formula & space group & functional & result \\
\hline
Zr2Te & P4/nmm & r2SCAN meta-GGA & shear modulus μ 32 GPa; elastic modulus (E) 76 GPa \\
Mg2CdF6 & Pbcn & r²SCAN+rVV10 & formation energy from the elements -3.40 eV/atom \\